| Crystal | Symmetry | System | Theory | Result |
|---|---|---|---|---|
| Si7C | P3m1, no. 156 | +0.8% uniaxial strain along [11-20] | GGA-PBE | N(E_F) 0.086 states/eV per atom; strain energy per atom 0.482 meV per atom; axial stress under uniaxial loading (tensile positive) 1.092 GPa |
| Al4LiAu | Cccm, no. 66 | - | GGA-PBEsol | lattice constant a 4.948 Å; lattice parameter b 8.898 Å; unit-cell parameter c 8.753 Å; mass density 5.375 g/cm^3; ⟨d_NN⟩ 2.599 Å |